formula & symmetry & functional & result \\
\hline
CaYSc₂ intermetallic & P4mm, #99 & r2SCAN meta-GGA & ρλ figure of merit along the worst transport axis 90.5 ×10⁻¹⁶ Ω m²; current spin polarisation P 4 % \\
C₉H₉Cl₃ & P1̄, #2 & HSE06 hybrid DFT & calculated VBM–CBM gap 4.94 eV \\
Ca₂ScPt₃Ge₄ (calcium scandium platinum germanide) & P4̄m2, #115 & r2SCAN meta-GGA & distance between the nearest platinum and germanium atoms 2.48 Å; distance between the nearest scandium and germanium atoms 2.69 Å; distance between the nearest calcium and germanium atoms 3.19 Å \\
Zr₂TaCu₆ intermetallic & P6/mmm, #191 & r2SCAN meta-GGA & ρλ figure of merit along the worst transport axis 17.1 ×10⁻¹⁶ Ω m² \\
Y₂Ru₂Ir₃B₄ (yttrium ruthenium iridium boride) & Fmmm, #69 & r2SCAN meta-GGA & boron 2p occupation number per atom 2.5; band center ε_2p − EF of occupied B states -4.26 eV \\
KLiWO₄ (potassium lithium tungsten oxide) & Cc, #9 & r2SCAN meta-GGA & DOS effective mass md* of the conduction band 1.1 m0; 300 K effective density of conduction-band states NC 2.9e+19 cm⁻³; spacing of the two lowest CBs 0.11 eV; hole effective mass mh* 8.8 m0; mh* (DOS) 9.3 m0; Nv at room temperature 7.1e+20 cm⁻³ \\
TiSn(PO4)2 & P21/m & r2SCAN meta-GGA & titanium 3d occupation number per atom 1.9; centre of gravity of the occupied Ti 3d states with respect to the top of the valence band -4.51 eV; tin 5s occupation number per atom 1.7; centre of gravity of the occupied Sn 5s states with respect to the top of the valence band -3.02 eV; tin 5p occupation number per atom 1.0; centre of gravity of the occupied Sn 5p states with respect to the top of the valence band -3.49 eV \\
Y₃PuS₆ (yttrium plutonium sulfide) & P2₁/m, #11 & r2SCAN meta-GGA & calculated VBM–CBM gap 0.73 eV \\